First-principles data

In2GaN3 (P3m1), shear strain of +4.5% between the [1-100] and [0001] directions by mBJ → calculated minimum direct band gap 1.173 eV
Zr2N (P4_2/mnm) by PET-OMat-S (machine-learned potential) → volume 16.2 Å³ per atom
ScBi2FeO6 (R3) by SevenNet-0 (machine-learned potential) (remark: without LO-TO splitting) → ω_max(Γ) 597 cm^-1
Y2OSe2, sheet, on the lattice of Bi2OSe2 by optB88-vdW → EA 4.58 eV